{"compound": "monoclinic RbTiSe₂", "space_group": "C2/c, No. 15", "method": "r2SCAN+rVV10", "enthalpy of formation [eV per atom]": -1.4}
{"compound": "orthorhombic ZrFe₃Ge₂", "space_group": "Pnma, No. 62", "method": "DFT (r2SCAN)", "enthalpy of formation [eV per atom]": -0.3}
{"compound": "YMn2C2", "space_group": "Fddd", "method": "DFT (r2SCAN)", "enthalpy of formation [eV per atom]": -0.2}
{"compound": "tetragonal Hf₂₄ZrGe₇O₆₄", "space_group": "P4̄2m, No. 111", "method": "DFT (r2SCAN)", "enthalpy of formation [eV per atom]": -3.4}
{"compound": "monoclinic SrCa(O₂)₂", "space_group": "C2/m, No. 12", "method": "DFT (r2SCAN)", "enthalpy of formation [eV per atom]": -2.1}
{"compound": "monoclinic HfCo₃Si₂", "space_group": "C2/m, No. 12", "method": "DFT (r2SCAN)", "enthalpy of formation [eV per atom]": -0.6}
{"compound": "Zr4MoNi", "space_group": "F-43m", "method": "DFT (r2SCAN)", "enthalpy of formation [eV per atom]": -0.2}
{"compound": "triclinic Bi₂₃ScGe₂O₄₀", "space_group": "P1, No. 1", "method": "r2SCANh", "enthalpy of formation [eV per atom]": -1.4}
{"compound": "orthorhombic Ba₂HfO₄", "space_group": "Pbam, No. 55", "method": "r2SCAN+rVV10", "enthalpy of formation [eV per atom]": -3.3}
{"compound": "triclinic NaGeTe₂", "space_group": "P1̄, No. 2", "method": "r2SCAN+rVV10", "enthalpy of formation [eV per atom]": -0.5}
{"compound": "tetragonal Tl₂₄Hg₇BeBr₄₀", "space_group": "I4̄m2, No. 119", "method": "HSEsol", "enthalpy of formation [eV per atom]": -0.8}
{"compound": "MnPd3Ge2", "space_group": "Pnma", "method": "DFT (r2SCAN)", "enthalpy of formation [eV per atom]": -0.5}
{"compound": "orthorhombic Hf₂CuN", "space_group": "Cmcm, No. 63", "method": "DFT (r2SCAN)", "enthalpy of formation [eV per atom]": -1.0}
{"compound": "La4Ir2I", "space_group": "R-3m", "method": "r2SCAN+rVV10", "enthalpy of formation [eV per atom]": -1.0}
{"compound": "In4SnSe4", "space_group": "Pa-3", "method": "HSE06+D3", "enthalpy of formation [eV per atom]": -0.6}
{"compound": "tetragonal BaAg₂Ge₂", "space_group": "I4/mmm, No. 139", "method": "DFT (r2SCAN)", "enthalpy of formation [eV per atom]": -0.4}
{"compound": "W2Fe3Si", "space_group": "P63/mmc", "method": "DFT (r2SCAN)", "enthalpy of formation [eV per atom]": -0.2}
{"compound": "rhombohedral NaZr₄Te₈", "space_group": "R3̄m, No. 166", "method": "DFT (r2SCAN)", "enthalpy of formation [eV per atom]": -1.1}
{"compound": "triclinic Zr₄₈IrSi₁₅", "space_group": "P1, No. 1", "method": "DFT (r2SCAN)", "enthalpy of formation [eV per atom]": -0.6}
{"compound": "tetragonal KGaTe₂", "space_group": "I4̄2d, No. 122", "method": "HSE06+D3", "enthalpy of formation [eV per atom]": -0.8}
{"compound": "trigonal Ti₄In₂CN", "space_group": "P3̄m1, No. 164", "method": "DFT (r2SCAN)", "enthalpy of formation [eV per atom]": -1.0}
{"compound": "orthorhombic HfZr₂N₄", "space_group": "Pnma, No. 62", "method": "r2SCAN+rVV10", "enthalpy of formation [eV per atom]": -1.9}
{"compound": "monoclinic YMoN₂", "space_group": "C2/m, No. 12", "method": "DFT (r2SCAN)", "enthalpy of formation [eV per atom]": -1.1}
{"compound": "monoclinic Er₂RhGa₃", "space_group": "Cm, No. 8", "method": "r2SCAN+rVV10", "enthalpy of formation [eV per atom]": -0.9}
{"compound": "monoclinic LiTl₇Ti₈W₈O₄₀F₈", "space_group": "Cm, No. 8", "method": "r2SCANh", "enthalpy of formation [eV per atom]": -2.6}
{"compound": "Y2ZnSe4", "space_group": "Fd-3m", "method": "r2SCAN+rVV10", "enthalpy of formation [eV per atom]": -1.8}
{"compound": "orthorhombic Sc₃Ni₂Al₄", "space_group": "Cmcm, No. 63", "method": "DFT (r2SCAN)", "enthalpy of formation [eV per atom]": -0.6}
{"compound": "cubic Fe₆₅Si₆₃", "space_group": "Pm3̄m, No. 221", "system": "ISPIN = 1", "method": "DFT (r2SCAN)", "enthalpy of formation [eV per atom]": -0.3}
{"compound": "monoclinic MgCd₂Se₃", "space_group": "Cc, No. 9", "method": "r2SCAN+rVV10", "enthalpy of formation [eV per atom]": -1.0}
{"compound": "Hf4Bi3Te", "space_group": "Pmmn", "method": "r2SCAN+rVV10", "enthalpy of formation [eV per atom]": -0.4}
{"compound": "tetragonal La₂Rh₄SnSb₃", "space_group": "P4̄m2, No. 115", "method": "r2SCAN+rVV10", "enthalpy of formation [eV per atom]": -0.9}
{"compound": "MnAl2Si", "space_group": "P42/mnm", "method": "DFT (r2SCAN)", "enthalpy of formation [eV per atom]": -0.2}